With r2SCAN meta-GGA, we obtain for a Si–O defect pair (Si_Ga–O_As) in gallium(III) arsenide (Cs-symmetric defect, net charge 0) an O–Si bond length at the defect (64-site supercell, single k-point) of 1.621 angstrom and a total magnetic moment (spin contribution) of 0 μB.